bare NiSi(010), in the setting Pnma, whose b is the shortest axis, surface Ni atom (bonded to 4 Si, and to C of the adsorbate; level with the adsorbate-free surface's top heavy atom) beside reacted CF3COOH (split into OH (on Si) and C2F3O (on Ni and Si)), coverage 0.89 per nm² / r²SCAN ΔSCF on r²SCAN+rVV10 geometries (remark: its lab check passed, but had no case like this; the thin slab distorts; the surface is metastable, as it has a lower form; its calibration, in a metal, may not carry over; other products may be lower) / Ni 2p3/2 core-level binding energy relative to E_F (calibrated against one experimental peak): 853.04 eV
bare NiAl(110), surface Ni atom (bonded to 6 Al and 4 Ni, and to Al of the adsorbate; 0.2 Å below the adsorbate-free surface's top heavy atom) beside intact adsorbed AlMe2Cl, coverage 1.08 per nm² / RPBE ΔSCF on r²SCAN+rVV10 geometries (remark: its lab check passed, but had no case like this) / Ni 2p3/2 core-level binding energy relative to E_F (calibrated against one experimental peak): 852.96 eV / Ni 2p3/2 binding energy shift relative to the substrate peak: 0.09 eV